In3Al4NAs6 (R3m) was studied in PET-OMAD-S+D3(BJ) (machine-learned potential), where its softest optical mode frequency at q = 0 (negative if unstable) equals -44.42 cm-1.
fluorite-type SnO2 was studied in revPBE, where its softest optical mode frequency at q = 0 (negative if unstable) equals 284.7 cm-1.
tetragonal ordered Sn0.5Ge0.25Si0.25 (P-4m2) (under 1.5 GPa pressure) was studied in LDA, where its softest optical mode frequency at q = 0 (negative if unstable) equals 59.18 cm-1.
Within GGA-PBE, tetragonal ordered CdS0.5Te0.5 (P-4m2) ((110) in-plane biaxial strain of +1.5%, no out-of-plane cell relaxation) is found to have a softest optical mode frequency at q = 0 (negative if unstable) of 44.84 cm-1.
orthorhombic AuCuSn2 (Pmma) was studied in LDA, where its softest optical mode frequency at q = 0 (negative if unstable) equals 24.54 cm-1.
Within GGA-PBE, CaZrAg2Pb2 (P-62m) is found to have a softest optical mode frequency at q = 0 (negative if unstable) of 13.35 cm-1.
Within CHGNet 0.3.0 (machine-learned potential), tetragonal ordered Cd0.5Zn0.5S (P-4m2) is found to have a softest optical mode frequency at q = 0 (negative if unstable) of 55.83 cm-1.
VMoSi4 (Cmmm) was studied in GGA-PBEsol, where its softest optical mode frequency at q = 0 (negative if unstable) equals 196.7 cm-1.
SiGe (Cm) (-1.6% biaxial strain in the (010) plane) was studied in GGA-PBE, where its softest optical mode frequency at q = 0 (negative if unstable) equals 86.82 cm-1.
Within Stillinger-Weber (force field), orthorhombic CdZnSeTe (Pmm2) (under biaxial strain of -1% in the (001) plane) is found to have a softest optical mode frequency at q = 0 (negative if unstable) of 97.22 cm-1.
Within GGA-PBEsol, trigonal PtCuAl (P3m1) is found to have a softest optical mode frequency at q = 0 (negative if unstable) of 88.28 cm-1.
trigonal ordered MgS0.5Te0.5 (P3m1) (under biaxial strain of +2% in the (11-20) plane) was studied in PBE+D3(BJ), where its softest optical mode frequency at q = 0 (negative if unstable) equals 58.59 cm-1.